According to DFT (r2SCAN), the (10-10) surface of Ta4W2Mo3 (P-3m1) (7.8 Å film) has a work function of 4.05 eV.
At the DFT (LDA) level, the neutral point defect V_Si in ZnCs2Si (No. 63) (32-atom host supercell) shows a net spin moment of the cell of 0.000 μB and a largest spin moment on one atom of 0.000 μB.
According to DFT-PBEsol, the (110) facet of InZnAgTi (No. 99) (t_film = 6.3 Å) has a density of states within about 0.2 eV of the Fermi level of 0.870 states/eV per atom.
At the vdW-DF3-opt2 level, K2AuAgO4 (Amm2) shows a mean electron mass of 1.05 m_e.
At the MS1 level, the point defect Ti_Ta in Al6VTa (No. 123) (1 in every 4 substituted) shows a density of states within about 0.4 eV of the Fermi level of 0.256 states/eV per atom.
According to DFT (r2SCAN), a neutral Ge-on-Sn antisite in SnGe6 (R-3m) (42-atom cell) has a density of states within about 0.4 eV of the Fermi level of 0.037 states/eV per atom.
At the DFT-PBEsol level, a (010) slab of AuYSrSe3 (with a thickness of about 8 Å, orientation given in the ordered crystal's own axes) shows an ionization energy of 5.58 eV.
At the DFT (r2SCAN) level, the neutral point defect V_Au in Ga2AuRh4Mn (No. 123) (32-atom host supercell) shows a density of states within about 0.4 eV of the Fermi level of 0.778 states/eV per atom, a spin polarisation near the Fermi level of 25.72 %, a net spin moment of the cell of 13.1 μB and a largest spin moment on one atom of 3.473 μB.
At the PET-MAD-S 1.6 (machine-learned potential) level, the neutral point defect Pt_Si in Pt2CaGeSi (No. 129) (30-atom supercell, referenced to the pure elements) shows a defect formation energy of 1.35 eV.
According to DFT-PBEsol, Zn3Ag4 (No. 191) has a bulk modulus of 108 GPa.
According to BEEF-vdW, ordered Zr2.5Ti0.5Pt2Ni (No. 6) has a density of states within about 0.4 eV of the Fermi level of 0.815 states/eV per atom.
At the PET-OMat-S (machine-learned potential) level, ordered Ag2HgSi0.5Ge0.5STe3 (No. 8) shows a transverse speed of sound in a polycrystal of 1.375 km/s and an elastic Debye temperature of 146.1 K.
At the hybrid DFT (HSE06) level, the point defect Ag_Ni in nickel diphosphide (No. 58) (dopant: Ag, 12.5%) shows a density of states within about 0.4 eV of the Fermi level of 0.213 states/eV per atom.
At the r²SCAN+rVV10 level, a neutral F vacancy (site 3 of 3) in PdF5 (C2/c) (36-atom cell, Pd-rich) shows a defect formation energy of -0.11 eV.
According to HISS+SOC, HgCd2SSe2 (No. 36) has a theoretical band gap of 1.46 eV.
At the DFT-PBEsol level, Mn3Co5Ni2 (P4mm) (remark: not the ground state) shows an elastic constant C13 of 194.3 GPa, an elastic constant C33 of 377.1 GPa, an elastic constant C44 of 187.8 GPa, a largest spin moment on one atom of 1.690 μB and a Poisson's ratio (Hill average) of 0.266.